{"formula": "thermal ALD of ZrAl3 on Al-terminated D023-ZrAl3(110) from Zr(CH3O)(MeCp)2(CH3), then AlI3, then H2", "case": "doses: 10 Pa for 2 s then 100 Pa for 10 s then 100 Pa for 10 s, with 5 s purges", "xc": "a mean-field microkinetic model on rev-vdW-DF2 (worse than guessing on published processes)", "remark": "this model missed its lab check; the model has no sink for the precursor's carbon, so any that stays limits growth; saturation is unsure, as dense layers rebuild the surface; etching, with solid C favoured; that may be false, as this functional puts deposition too far uphill; the amount may depend on the film's assumed reach", "net Al deposition per ALD cycle at 400 °C [atoms/nm²]": -11, "net Zr deposition per ALD cycle at 400 °C [atoms/nm²]": -3.8}
{"formula": "a-InGaO (In:Ga = 1:1)", "case": "O atom (bonded to 2 In and 1 Ga; 2.29 Å from the defect) at an O vacancy holding two H (charge +2; as one H on metal and a hydroxyl; the missing O was bonded to 3 Ga; nearest metals Ga at 1.9 Å, Ga at 2.0 Å, Ga at 2.4 Å, In at 3.3 Å and Ga at 3.3 Å)", "xc": "r2SCAN", "remark": "such values missed their lab check; a learned potential made the glass", "C_Q (e²qQ/h) of ¹⁷O [MHz]": -3.57, "asymmetry parameter η of the electric field gradient tensor": 0.78}
{"formula": "C2/m β-Ga₂O₃ with 1.67% Ti substitution on the Ga sublattice (6.3×10²⁰ dopants/cm³)", "case": "periodic array of neutral dopants, site beside 6 O, at the undoped r2SCAN lattice, site symmetry m", "xc": "r2SCAN", "remark": "not checked against measurements", "average bond length around Ti [Å]": 2.042, "shortest Ti nearest-neighbor distance [Å]": 1.955, "length of the longest bond between titanium and its nearest neighbours [Å]": 2.132, "magnitude of the Ti off-centring from the lattice site [Å]": 0.02, "total spin moment per impurity [Bohr magnetons]": 0.89, "mean nearest-neighbour distance at the substitution site in the pristine host [Å]": 1.998}
{"formula": "the aqueous cleavage of the Si-O bond of SiF3-OGa(OH)2(H2O) (a cluster model of a silicate of Ga) by H3PO4", "case": "3 further explicit waters, etchant at 1 mol/L, associative path", "xc": "PBE0-D3(BJ)/SMD//B3LYP-D4", "remark": "this method missed its lab check; in ωB97M-V/SMD it lies below a neighboring minimum, so is no barrier from that side; includes the metal's uptake of water; the metal may hold too few waters; forms with a further bridge, which can be much lower, were left out", "G_rel of the 4th TS (2 hydrogen transfers, 25 °C, zero at separated reactants) [kJ mol⁻¹]": -5.6}
{"formula": "CH₃OH adsorbed on Mo(321) with an Cl precoverage of 7.2 nm⁻²", "case": "1.11 nm² cell", "xc": "optB88-vdW//rev-vdW-DF2", "remark": "the same calculation in rev-vdW-DF2 missed its lab check on clean surfaces", "energy of adsorption (negative = exothermic) [eV]": -1.01, "change in E_ads with respect to the pristine surface (positive = less strongly bound) [eV]": 0.04}
{"formula": "gas-phase formation of MoOBrCl₃ and HCl from MoOCl₄ and HBr by protonolysis", "xc": "ωB97X-D3(BJ)", "newly formed Mo–Br bond distance in product 1 [Å]": 2.42, "Mayer bond order (MBO) of the newly formed Mo–Br bond in the first product": 1.11, "Mo Hirshfeld charge (first product) [e]": 0.79, "length of the newly formed H–Cl bond in the second product [Å]": 1.28, "Mayer bond order of the second product's new hydrogen–chlorine bond": 0.99}
{"formula": "initially bare GaAs(110), after adsorbing 4.4 O per nm²", "case": "reaction H2O(g) → O(surface) + H2(g), 1.35 nm² cell", "xc": "r²SCAN+rVV10", "remark": "this method missed its lab check on metals; a rebuilt layer, which a real surface needn't reach", "integral reaction energy at this coverage, averaged from zero coverage [eV]": -0.11}
{"formula": "a-GaZnO (Ga:Zn = 1:2)", "case": "Zn atom (neighbours O at 1.92, 1.94, 1.99 and 2.05 Å; nearest metal Zn at 2.72 Å; 4.99 Å from the defect) at an O vacancy holding one H (charge 0; as H on metal; the missing O was bonded to 1 Ga and 3 Zn; nearest metals Ga at 1.7 Å, Zn at 2.0 Å, Zn at 2.8 Å, Zn at 3.1 Å and Ga at 3.5 Å)", "xc": "r2SCAN", "remark": "not checked against measurements; a learned potential made the glass; the structure isn't a minimum in HSE06; it may ionize in a larger cell; the isotropic part lacks core polarization; this form is never the stable one in HSE06", "A_iso(⁶⁷Zn) [MHz]": 20.5, "smallest-magnitude principal value of the ⁶⁷Zn hyperfine tensor [MHz]": 20.1, "zinc-67 principal hyperfine parameter A of intermediate magnitude [MHz]": 20.3, "⁶⁷Zn hyperfine principal value (largest in magnitude) [MHz]": 21.2}
{"formula": "β-Si₃N₄", "case": "B_Si–C_N, on the N site with 3 Si neighbours at a mean 1.74 Å, net spin 1 μB at charge -1 and 0 μB at charge -2, in a metastable form at charge -1", "xc": "HSE06", "remark": "the pair isn't bound at some charges; such values missed their lab check", "reorganisation energy λ for q = -1, starting at the q = -2 equilibrium geometry [eV]": 0.81, "Huang–Rhys factor S for relaxation in charge state -1 from the geometry of charge state -2": 10, "energy of the effective phonon mode at charge -1, 1D configuration coordinate for the -1/-2 transition [meV]": 71, "reorganisation energy λ for q = -2, starting at the q = -1 equilibrium geometry [eV]": 0.79, "Huang–Rhys factor S for relaxation in charge state -2 from the geometry of charge state -1": 9.7, "energy of the effective phonon mode at charge -2, 1D configuration coordinate for the -1/-2 transition [meV]": 71}
{"formula": "SiO₂/GaN (polar faces)", "case": "added F atom (bonded to 1 Ga at 1.78 Å; 0.9 Å into the amorphous SiO2 from the interface at the Ga face (0001) of GaN) at a Ga dangling bond (backed by three N) with added F (charge 0; at the interface at the Ga face (0001) of GaN) in a stack", "xc": "HSE06 ΔSCF", "remark": "atoms' shifts narrowly missed their lab check; one small model of the interface", "F 1s core-level energy below the GaN valence band maximum, with one-point calibration to experiment [eV]": 681.64}
{"formula": "SiH3(NMe2) adsorbed on bare tetragonal SrTiO3(001), TiO2-ended", "case": "coverage 0.83 per nm², intact", "xc": "ωB97M-V//r²SCAN+rVV10", "remark": "not checked against measurements; the real surface's reconstruction is left out", "adsorption energy, defined as E(adsorbate/surface) − E(surface) − E(free adsorbate) [eV]": -2.45}
{"formula": "SiO₂(101) (α-cristobalite, single SiOH: 4.9 nm⁻²)", "case": "C atom (in C4H9O2Sb; bonded to 3 H and C; one of 2 alike) of the adsorbed product of the step O-Sb(OEt)2* + H → O-Sb(OEt)(OCHMe)* + H2 (earlier: Sb(OEt)3 binds at O-H and loses OEt as EtOH), coverage 0.61 per nm²", "xc": "r²SCAN ΔSCF on r²SCAN+rVV10 geometries", "remark": "not checked against measurements; the product may have lower forms", "initial-state part of the C 1s shift (relative to C bonded to 3 H and C in gaseous Sb(OEt)3) [eV]": 0.31}
{"formula": "elementary step SiH₃Cl* → SiH₃* + Cl* on NbSi₂(101̄2) (Si termination) with CH₃O pre-adsorbed at 7.8 per nm²", "case": "1.53 nm² cell", "xc": "harmonic transition-state theory on rev-vdW-DF2", "remark": "this method missed its lab check on clean surfaces' barriers; the surface itself rearranges; the layer rearranges into a higher form than its reference, and a lower one may exist; the saddle has no imaginary mode on a rigid slab; the barrier may be too low, as DFT didn't follow the whole path", "log₁₀(k_−1/s⁻¹), reverse step, per site with θ = 1 for each reacting adsorbate, T = 300 °C": 0.1}
{"formula": "GaSb (F-43m) with Ge replacing 1.56% of the Sb atoms (2.7×10²⁰ cm⁻³)", "case": "periodic array of neutral dopants, at the undoped r2SCAN+rVV10 lattice, no spin-orbit coupling", "xc": "LAK on r²SCAN geometries", "remark": "not checked against measurements", "height of the valence-band maximum (VBM) above the Fermi energy [eV]": 0.162, "conduction band edge energy measured from the Fermi level [eV]": 0.901}
{"formula": "formation of 2 H* from surface-bound H₂ on the (211) facet of Ir with an adlayer of 2.2 acetylacetonate ligands per nm²", "case": "1.82 nm² cell, acac: acetylacetonate", "xc": "RPBE//rev-vdW-DF2", "remark": "the saddle is mainly another motion than the bond's breaking", "Ea of the reverse step, with the products adsorbed apart as the reference [eV]": 0.96, "energy of the activated complex relative to the reactant in the gas phase [eV]": 0.37}
{"formula": "a-Ga₂O₃", "case": "O atom (bonded to 3 Ga at 1.83 to 2.16 Å), defect-free, quenched sample 6", "xc": "r2SCAN", "remark": "such values missed their lab check; a learned potential made the glass", "C_Q (e²qQ/h) of ¹⁷O [MHz]": 4.46, "asymmetry parameter η of the electric field gradient tensor": 0.44}
{"formula": "monoclinic ZrO₂", "case": "N_O–N_O, charge +2, spin 1, on the O site with 3 Zr at a mean 2.09 Å and the O site with 3 Zr at a mean 2.09 Å, about C1 symmetry, nucleus: Zr with 5 O at 2.03 to 2.17 Å and 2 N at 2.23 to 2.38 Å, 2.23 Å from the atom with the most spin", "xc": "PBEsol on HSE06 geometries", "remark": "the ground state is unsure; the isotropic part is numerically unsure by about 3 MHz; the isotropic part lacks core polarization", "a_iso(⁹¹Zr) [MHz]": 11.6}
{"formula": "monoclinic HfO₂", "case": "Sr_Hf–Cuᵢ, charge 0, spin 1/2, about C1 symmetry, nucleus: O with 1 Cu at 1.91 Å, 2 Hf at 2.04 to 2.14 Å and 1 Sr at 2.36 Å, 1.91 Å from the atom with the most spin", "xc": "r²SCAN on HSE06 geometries", "oxygen-17 quadrupole coupling constant (QCC) [MHz]": -4.44, "spin density integrated over the atom's Voronoi cell [electrons]": 0.103}
{"formula": "outward diffusion of B at the Si-terminated hexagonal MoSi₂(101̄1) surface", "case": "1.4 B atoms/nm², from its most stable site up to 2.15 Å deep to that on the surface", "xc": "RPBE on rescaled rev-vdW-DF2 geometries", "remark": "not checked against measurements; not the effective barrier, as the route passes a lower minimum that would trap the atom", "energy of the saddle point relative to the starting site, without zero-point energy [eV]": 0.75}
{"formula": "individual Ni adatom at the Ru(0001) B-step with triangular microfacets", "xc": "r²SCAN+rVV10", "remark": "this method missed its lab check on barriers; the program warned about an electronic state; the slab's magnetism may be an artefact", "upper-terrace surface diffusion activation energy, hop mechanism [eV]": 0.270, "step-edge diffusion barrier (hopping along the step's foot) [eV]": 0.496, "E_hop for descent over the step (from the upper edge) [eV]": 0.577, "additional step-edge barrier for hopping down, taken as descent saddle energy minus terrace saddle energy [eV]": 0.435, "push-out barrier for step descent, from the upper edge [eV]": 0.814, "Ehrlich-Schwoebel (ES) barrier, exchange mechanism, as descent saddle minus terrace saddle [eV]": 0.673}
{"formula": "a-In–Ga–Zn–O with cation ratio In:Ga:Zn = 2:3:1", "case": "H atom (neighbours Zn at 1.74 Å (which has 4 O), Zn at 1.96 Å (5 O), In at 2.44 Å (5 O); nearest O at 2.65 and 2.75 Å) at interstitial H (charge -1; as H on metal; nearest metals Zn at 1.7 Å, Zn at 2.0 Å, In at 2.4 Å, In at 2.8 Å and Ga at 3.6 Å)", "xc": "r2SCAN", "remark": "such values missed their lab check, which had only other elements; a learned potential made the glass; usually not the lowest form at this charge; includes a lasting rearrangement of the glass", "electric quadrupole coupling constant C_Q of the ²H nucleus [MHz]": 0.036, "asymmetry parameter η of the electric field gradient tensor": 0.46}
{"formula": "MFM capacitor at 0 V (ferroelectric: tetragonal P4mm KNbO₃ (001), both electrodes: Rh (001))", "case": "16 cation planes thick, ending in NbO2 below and KO above, fcc Rh strained to fit the film, abrupt single-domain model, polarized toward the top interface", "xc": "r²SCAN+rVV10", "remark": "the same calculation in HSE06 missed its lab check; sensitive to the k-mesh; a band edge is near the Fermi level in r2SCAN+rVV10, so carriers may spill into the film", "electron barrier Φe at the interface with negative bound polarization charge [eV]": 0.18, "electron SBH at the interface on the head side of the polarization vector [eV]": 0.05, "EF − EV at the interface that the polarisation points away from [eV]": 1.80, "p-type SBH (polarization into the interface) [eV]": 1.94}
{"formula": "antipolar orthorhombic Pbca Hf₀.₅Zr₀.₅O₂ with a holmium cation fraction of 12.5% and a compensating oxygen-vacancy concentration of 3.12% of O sites", "case": "stress-free, one quasi-random Hf14Zr14Ho4O62 cell", "xc": "PBEsol", "remark": "not checked against measurements", "energy relative to the polar orthorhombic Pca2_1 phase [meV per formula unit]": -0.5}
{"formula": "wurtzite ZnO(101̄0) face after fluorination to 11.9 F atoms per nm²", "case": "O atom (bonded to H and C, and to Zn of the surface; donating an H bond to O) of intact adsorbed EtOH, coverage 0.75 per nm²", "xc": "PBEsol ΔSCF on r²SCAN+rVV10 geometries", "remark": "its lab check passed, but had no case like this; the surface is metastable, as it has a lower form", "O 1s core ionization energy (relative to the vacuum level of the surface with no adsorbate, calibrated using one experimental peak) [eV]": 538.72, "O 1s relative binding energy (substrate line set to zero) [eV]": 1.53}